Relaxed structures from a DFT study of a recoiling Si atom in Si2N2O; sinoite structure, axes c < b < a, bonded to 3 N and 1 O, 200-atom cell at 0 K, 36° from pointing at a bonded neighbour, on a line that passes 1.0 Å from the O atom 3.6 Å ahead

They can include metastable forms, forms that only their symmetry keeps from distorting, and reference structures, such as a clean host or a free molecule. Many lattices were held, and may come from another functional. Learned potentials proposed many of the starting structures, and made any amorphous part.

A supercell after a recoil (80 N, 40 O and 80 Si atoms), relaxed in r2SCAN:
200
Lattice="8.8825 -5.4931 9.7056 -13.3237 2.7465 4.8528 0 -10.9861 -9.7056" pbc="T T T"
O -0.068 -9.665 -7.62
Si -1.636 -10.014 -7.372
N -1.993 -10.161 -5.696
N 1.87 -10.2 -5.7
N -2.579 -7.413 -5.68
O -0.072 -12.04 -5.223
O -0.069 -6.56 -5.237
O -4.491 -9.275 -5.133
Si -1.636 -11.682 -4.958
Si -1.624 -6.175 -4.956
Si 1.497 -11.713 -4.95
Si -2.915 -8.927 -4.926
Si -6.016 -9.059 -4.627
N 1.854 -11.577 -3.271
N -1.979 -11.532 -3.279
N -11.481 -8.807 -3.287
N -2.554 -8.775 -3.253
N 2.462 -8.828 -3.265
N -10.888 -6.061 -3.267
N -1.955 -6.037 -3.275
N -7.018 -6.066 -3.242
N -6.354 -8.681 -3.01
O 4.367 -12.41 -2.754
O -0.051 -4.164 -2.798
O -0.044 -9.681 -2.748
O -8.967 -9.584 -2.715
O -4.455 -6.815 -2.727
Si 2.805 -12.807 -2.521
Si 1.519 -10.063 -2.507
Si -1.618 -10.023 -2.513
Si -11.828 -7.294 -2.521
Si -2.902 -7.253 -2.509
Si -7.398 -4.544 -2.54
Si -1.614 -4.518 -2.535
Si -6.004 -7.164 -2.386
Si -7.412 -9.858 -2.332
N 2.438 -7.465 -0.851
N -7.036 -4.708 -0.868
N -1.965 -4.675 -0.856
N 1.847 -4.702 -0.859
N -2.582 -1.918 -0.861
N 2.434 -12.99 -0.845
N 6.271 -12.909 -0.812
N -1.989 -10.178 -0.842
N 1.895 -10.24 -0.832
N -2.567 -7.43 -0.834
N -10.876 -4.701 -0.843
N -7.118 -10.064 -0.669
N -6.353 -7.355 -0.717
O 4.376 -14.829 -0.354
O -0.067 -12.061 -0.372
O -8.945 -6.566 -0.353
O -0.068 -6.569 -0.378
O -4.479 -3.823 -0.436
O -0.07 -1.064 -0.38
O -4.505 -9.307 -0.331
O 4.388 -9.281 -0.341
Si -6.051 -3.502 -0.174
Si 2.799 -14.513 -0.109
Si 5.933 -14.436 -0.082
Si 1.507 -11.758 -0.079
Si -1.629 -11.697 -0.1
Si 2.81 -8.982 -0.093
Si -2.932 -8.947 -0.091
Si -10.515 -6.22 -0.094
Si -1.624 -6.194 -0.097
Si 1.497 -6.222 -0.112
Si -11.829 -3.467 -0.106
Si -2.925 -3.446 -0.124
Si -1.63 -0.695 -0.101
Si -6.049 -8.9 -0.005
Si -7.394 -6.185 -0.046
N -7.011 -0.676 1.381
N -6.387 -3.387 1.496
N -10.873 -0.59 1.549
N 2.421 -14.431 1.579
N 6.29 -14.28 1.594
N 1.831 -11.669 1.615
N -1.988 -11.553 1.575
N -7.042 -11.535 1.623
N 6.786 -11.514 1.597
N 2.436 -8.867 1.58
N -2.566 -8.797 1.584
N -7.061 -6.058 1.63
N -1.986 -6.05 1.577
N 1.845 -6.08 1.564
N -11.474 -3.332 1.573
N -2.568 -3.301 1.555
N 2.453 -3.307 1.563
N -1.978 -0.547 1.577
N -6.401 -8.785 1.667
O -4.484 -1.448 1.993
O -4.509 -12.385 2.083
O -0.049 -9.721 2.135
O 4.335 -6.96 2.071
O -4.504 -6.896 2.091
O -8.954 -4.162 2.06
O -0.063 -4.186 2.093
O 4.293 -12.524 2.204
Si -6.043 -1.859 2.17
Si -7.461 0.771 2.209
Si -2.948 -12.775 2.321
Si 1.517 -10.128 2.343
Si -1.633 -10.039 2.34
Si -2.938 -7.279 2.33
Si 2.773 -7.334 2.314
Si -10.515 -4.557 2.327
Si 1.509 -4.554 2.313
Si -7.386 -4.524 2.327
Si -1.639 -4.534 2.326
Si -11.821 -1.812 2.312
Si -2.923 -1.787 2.307
Si 2.731 -12.949 2.406
Si 5.892 -12.778 2.362
Si -7.39 -10.012 2.364
Si -6.068 -7.255 2.378
N -6.527 -1.947 3.798
N -2.582 -12.93 3.996
N 1.942 -10.319 4.002
N -2.034 -10.189 4.005
N 6.906 -10.141 4.009
N 2.383 -7.507 3.977
N -6.427 -7.396 4.049
N -2.593 -7.441 4.006
N 6.294 -7.365 3.993
N -2.057 -4.683 3.99
N 1.892 -4.723 3.979
N -7.034 -4.645 4.005
N 2.422 -1.965 3.993
N -2.582 -1.923 3.987
N -10.882 0.807 3.973
N 2.302 -13.191 4.088
Si -7.498 -0.557 4.102
O -0.087 -12.027 4.531
O 4.399 -9.265 4.466
O -0.097 -6.512 4.471
O 4.385 -3.807 4.474
O -4.561 -3.688 4.531
O -8.986 -1.072 4.473
O -4.544 -9.285 4.552
Si 2.814 -9.014 4.723
Si 5.96 -8.898 4.739
Si -1.667 -6.193 4.747
Si 1.485 -6.234 4.718
Si 2.813 -3.475 4.731
Si -6.147 -3.353 4.723
Si -2.971 -3.428 4.749
Si -10.545 -0.71 4.734
Si -11.828 2.036 4.739
Si 1.498 -11.805 4.801
Si -1.657 -11.694 4.762
Si -2.966 -8.951 4.762
Si -6.114 -8.926 4.789
Si -7.375 -6.154 4.77
N -6.724 0.334 5.259
N -2.583 -8.812 6.432
N 2.457 -8.844 6.39
N 6.329 -8.776 6.416
N -2.021 -6.059 6.423
N 1.866 -6.087 6.384
N -6.998 -5.981 6.439
N 6.902 -6.019 6.42
N -2.552 -3.301 6.413
N 2.46 -3.327 6.406
N -6.54 -3.165 6.395
N -6.846 -0.269 6.599
O -0.077 -9.675 6.92
O -4.526 -6.983 6.88
O 4.393 -6.944 6.861
O -0.062 -4.229 6.874
O -4.472 -1.476 6.855
Si 2.83 -7.321 7.103
Si 1.51 -4.565 7.125
Si -1.642 -10.04 7.184
Si -6.101 -7.257 7.179
Si -2.959 -7.3 7.17
Si 5.961 -7.264 7.162
Si -7.401 -4.462 7.169
Si -1.632 -4.547 7.162
Si -2.913 -1.791 7.165
Si -6.049 -1.683 7.168
Si -10.525 0.96 7.178
N 2.454 -7.498 8.758
N -2.608 -7.441 8.847
N -2 -4.685 8.841
N 1.87 -4.733 8.787
N -2.577 -1.933 8.845
N 6.901 -4.667 8.873
N -6.412 -1.847 8.853
O -0.094 -6.588 9.223
O -4.52 -3.775 9.298
Si 1.488 -6.274 9.451
Si -1.643 -6.213 9.571
Si -6.076 -3.388 9.587
Si -2.951 -3.449 9.582
Si -7.393 -0.661 9.651
N -2.621 -3.311 11.268
O -0.112 -4.226 11.634
Si -1.67 -4.554 11.989
Si -6.071 -1.768 12.05

A supercell after a recoil (80 N, 40 O and 80 Si atoms), relaxed in r2SCAN:
200
Lattice="8.8825 -5.4931 9.7056 -13.3237 2.7465 4.8528 0 -10.9861 -9.7056" pbc="T T T"
N -0.171 -9.726 -8.016
Si -1.728 -10.01 -7.439
O 0.204 -8.501 -7.148
N -2.023 -10.153 -5.742
N 1.846 -10.145 -5.723
N -2.614 -7.389 -5.716
O -0.085 -12.022 -5.24
O -4.521 -9.266 -5.245
O -0.083 -6.482 -5.203
Si -1.65 -11.66 -4.989
Si 1.481 -11.644 -4.989
Si -6.082 -8.914 -4.978
Si -2.951 -8.914 -4.984
Si -1.654 -6.167 -4.975
N -2.008 -11.513 -3.304
N 1.841 -11.502 -3.304
N -6.444 -8.766 -3.302
N -2.61 -8.768 -3.299
N 2.427 -8.755 -3.298
N -11.425 -8.684 -3.303
N -10.772 -6.045 -3.332
N -7.073 -6.027 -3.313
N -2.023 -6.017 -3.299
O 4.358 -12.418 -2.817
O -8.949 -9.659 -2.821
O -0.092 -9.632 -2.792
O -4.537 -6.878 -2.793
O -0.089 -4.152 -2.795
Si 2.781 -12.736 -2.555
Si -7.386 -9.998 -2.55
Si 1.479 -9.987 -2.555
Si -6.105 -7.246 -2.553
Si -2.968 -7.247 -2.553
Si -7.402 -4.499 -2.557
Si -1.658 -9.996 -2.55
Si -11.94 -7.082 -2.522
Si -1.658 -4.507 -2.549
N 2.409 -12.876 -0.88
N 6.27 -12.893 -0.871
N -7.035 -10.143 -0.873
N -2.023 -10.15 -0.867
N 1.834 -10.131 -0.874
N -6.465 -7.396 -0.878
N -2.597 -7.402 -0.877
N 2.426 -7.382 -0.87
N -7.037 -4.654 -0.882
N -2.022 -4.66 -0.873
N -10.871 -4.642 -0.88
N 1.841 -4.625 -0.87
N -2.557 -1.923 -0.88
O 4.311 -14.742 -0.426
O -0.093 -12.008 -0.382
O -4.535 -9.26 -0.397
O 4.345 -9.258 -0.381
O -8.973 -6.52 -0.386
O -0.082 -6.503 -0.386
O -4.53 -3.75 -0.396
O -0.08 -0.879 -0.411
Si 2.756 -14.392 -0.133
Si 5.867 -14.396 -0.114
Si -1.656 -11.661 -0.12
Si 1.473 -11.644 -0.126
Si -6.101 -8.906 -0.125
Si -2.97 -8.912 -0.131
Si 2.779 -8.9 -0.124
Si -10.544 -6.167 -0.128
Si -7.41 -6.165 -0.126
Si -1.654 -6.171 -0.124
Si 1.484 -6.148 -0.121
Si -11.835 -3.423 -0.128
Si -6.101 -3.417 -0.129
Si -2.959 -3.426 -0.124
Si -1.689 -0.648 -0.114
N 2.42 -14.245 1.548
N -6.993 -11.503 1.547
N -2.619 -8.772 1.549
N -6.468 -3.276 1.546
N -2.085 -0.557 1.54
N -7.045 -0.522 1.549
N 6.158 -14.267 1.572
N -2.009 -11.518 1.572
N 1.821 -11.5 1.554
N 6.847 -11.513 1.552
N -6.454 -8.761 1.553
N 2.416 -8.751 1.554
N -7.044 -6.019 1.55
N -2.009 -6.033 1.554
N 1.851 -5.995 1.553
N -11.469 -3.261 1.552
N -2.619 -3.297 1.557
N 2.401 -3.232 1.554
N -10.907 -0.512 1.557
O 4.336 -12.333 2.066
O -0.099 -9.619 2.078
O -4.529 -6.89 2.066
O 4.358 -6.891 2.062
O -8.968 -4.144 2.061
O -0.096 -4.15 2.058
O -4.552 -1.43 2.071
Si 2.78 -12.729 2.3
Si 5.898 -12.737 2.315
O -4.49 -12.386 2.263
Si -7.394 -9.996 2.304
Si -1.665 -9.987 2.296
Si 1.474 -9.983 2.306
Si -2.963 -7.254 2.307
Si -6.1 -7.247 2.308
Si 2.787 -7.236 2.305
Si -10.536 -4.497 2.305
Si -7.404 -4.508 2.304
Si -1.662 -4.516 2.308
Si 1.478 -4.482 2.308
Si -11.844 -1.754 2.304
Si -6.12 -1.765 2.305
Si -2.987 -1.787 2.311
Si -7.389 0.992 2.304
Si -2.914 -12.742 2.384
N 2.429 -12.895 3.977
N -2.061 -10.185 3.965
N 1.831 -10.144 3.984
N 6.863 -10.145 3.978
N -6.471 -7.402 3.981
N -2.582 -7.423 3.977
N 2.421 -7.395 3.979
N 6.293 -7.394 3.986
N -7.04 -4.658 3.98
N -2.031 -4.667 3.982
N 1.85 -4.643 3.979
N -6.488 -1.915 3.979
N -2.598 -1.918 3.982
N 2.434 -1.891 3.972
N -7.027 0.842 3.977
N -10.906 0.888 3.982
O -0.09 -12.062 4.346
O -4.544 -9.256 4.456
O 4.354 -9.253 4.456
O -0.084 -6.506 4.472
O -4.535 -3.763 4.468
O 4.36 -3.755 4.487
O -8.981 -0.977 4.482
Si -1.611 -11.66 4.719
Si 1.477 -11.671 4.712
Si -6.112 -8.917 4.735
Si -2.984 -8.922 4.739
Si 2.788 -8.91 4.728
Si 5.923 -8.913 4.727
Si -7.408 -6.169 4.734
Si -1.655 -6.176 4.736
Si 1.485 -6.158 4.729
Si -6.104 -3.423 4.73
Si -2.965 -3.426 4.734
Si 2.788 -3.404 4.727
Si -7.402 -0.667 4.733
Si -10.547 -0.646 4.743
Si -11.845 2.077 4.788
N -2.584 -8.761 6.394
N 2.444 -8.767 6.406
N 6.285 -8.763 6.402
N -7.043 -6.017 6.41
N -2.024 -6.02 6.41
N 1.853 -6.016 6.404
N 6.892 -6.007 6.417
N -6.453 -3.272 6.408
N -2.606 -3.276 6.412
N 2.414 -3.264 6.402
N -7.029 -0.527 6.404
O -0.076 -9.61 6.889
O -4.532 -6.916 6.897
O 4.371 -6.89 6.915
O -0.094 -4.165 6.89
O -4.522 -1.405 6.911
Si -1.643 -9.997 7.14
Si -6.102 -7.259 7.156
Si -2.963 -7.258 7.157
Si 2.799 -7.247 7.157
Si 5.941 -7.248 7.158
Si -7.397 -4.502 7.162
Si -1.661 -4.507 7.161
Si 1.477 -4.501 7.15
Si -6.09 -1.758 7.156
Si -2.953 -1.756 7.155
Si -10.524 1.036 7.154
N -2.599 -7.394 8.832
N 2.421 -7.392 8.829
N 6.779 -4.657 8.835
N -2.015 -4.641 8.845
N 1.815 -4.644 8.831
N -6.453 -1.905 8.833
N -2.6 -1.9 8.839
O -0.095 -6.516 9.329
O -4.519 -3.75 9.357
Si -1.661 -6.164 9.584
Si 1.473 -6.163 9.578
Si -6.093 -3.414 9.591
Si -2.953 -3.405 9.599
Si -7.391 -0.67 9.585
N -2.578 -3.248 11.29
O -0.081 -4.152 11.769
Si -1.645 -4.503 12.012
Si -6.096 -1.752 12.048
